magnesium orthosilicate (P-3m1, #164), zinc atom occupying a magnesium lattice site (Zn(Mg)) (site 2 of 2), 1 in 12; HSE06; lattice constant a: 5.951 Å; c: 4.783 Å; ⟨dNN⟩ (dopant site, 6-fold coordination): 2.105 Å; atomic volume change ΔΩ/Ω0: 0.281 %
zinc oxide (F-43m, #216); HSE06; lattice constant a: 4.570 Å; vs lab value: a = 4.47 Å (zinc-blende)
uranium oxysulfide (P4/nmm, #129), bromine atom occupying a sulfur lattice site (Br(S)), 1 in 8; PBEsol; lattice constant a: 3.762 Å; c: 6.694 Å; ⟨dNN⟩ (dopant site, 13-fold coordination): 3.072 Å; atomic volume change ΔΩ/Ω0: 2.265 %
Pb2CdS2Se (I4/mmm, #139), gallium atom occupying a lead lattice site (Ga(Pb)), 1 in 10; PBEsol; lattice constant a: 4.094 Å; c: 17.47 Å; ⟨dNN⟩ (dopant site, 6-fold coordination): 2.755 Å; atomic volume change ΔΩ/Ω0: -0.825 %
MnP-type platinum silicide, palladium atom occupying a platinum lattice site (Pd(Pt)), 12.5% Pd; PBEsol; lattice constant a: 5.571 Å; lattice parameter b: 3.597 Å; c: 5.926 Å; ⟨dNN⟩ (dopant site, 10-fold coordination): 2.654 Å; atomic volume change ΔΩ/Ω0: -0.323 %
Zr2Ge, (101) film, about 10 Å thick; PBEsol; lattice constant a: 6.591 Å; lattice parameter b: 8.495 Å; mean nearest-neighbour distance: 2.771 Å; out-of-plane distance between the outermost atoms: 8.771 Å
La3RhAl3Sn2 (P31m, #157), antimony atom occupying a tin lattice site (Sb(Sn)), 1 in 6; r²SCAN; lattice constant a: 7.547 Å; c: 4.529 Å; ⟨dNN⟩ (dopant site, 9-fold coordination): 3.219 Å; atomic volume change ΔΩ/Ω0: 0.196 %
Cu2Cr3TaS8 (P2/m, #10), titanium atom occupying a chromium lattice site (Ti(Cr)) (site 2 of 2), 1 in 6; PBEsol (remark: not the ground state); lattice constant a: 5.742 Å; lattice parameter b: 6.734 Å; c: 5.810 Å; ⟨dNN⟩ (dopant site, 6-fold coordination): 2.438 Å; atomic volume change ΔΩ/Ω0: -0.293 %
ordered Ge0.75Si0.25 (R-3, #148); r²SCAN; lattice constant a: 9.711 Å; c: 5.980 Å
orthorhombic lanthanum titanium trioxide (Pnma, #62), fluorine atom occupying an oxygen lattice site (F(O)) (5-fold site), 4.17% F; r²SCAN; lattice constant a: 5.624 Å; lattice parameter b: 7.901 Å; c: 5.571 Å; ⟨dNN⟩ (dopant site, 2-fold coordination): 2.141 Å; atomic volume change ΔΩ/Ω0: 0.785 %
LaCu4P3 (P4/mmm, #123), oxygen atom occupying a phosphorus lattice site (O(P)) (4-fold site), 1 in 12; r²SCAN; lattice constant a: 3.849 Å; c: 8.376 Å; ⟨dNN⟩ (dopant site, 4-fold coordination): 2.158 Å; atomic volume change ΔΩ/Ω0: -1.795 %
strontium titanate (R-3c, #167); PBEsol; lattice constant a: 5.505 Å; c: 13.44 Å
Mg2GeO4 (Fd-3m), Au substituting for Ge, 1 in 8; r²SCAN; lattice constant a: 8.302 Å; ⟨dNN⟩ (dopant site, 4-fold coordination): 2.030 Å; atomic volume change ΔΩ/Ω0: 1.986 %
CaH4SeO6 (C2/c, #15); HSE06; lattice constant a: 6.618 Å; lattice parameter b: 15.46 Å; c: 5.830 Å
Pb6S4SeTe (Cm, #8), phosphorus atom occupying a sulfur lattice site (P(S)) (site 4 of 4), 1 in 12; r²SCAN+rVV10; lattice constant a: 14.78 Å; lattice parameter b: 4.180 Å; c: 12.85 Å; ⟨dNN⟩ (dopant site, 5-fold coordination): 2.898 Å; atomic volume change ΔΩ/Ω0: -0.500 %
CsGaSe2 (C2); r²SCAN; lattice constant a: 13.09 Å; lattice parameter b: 7.631 Å; c: 6.284 Å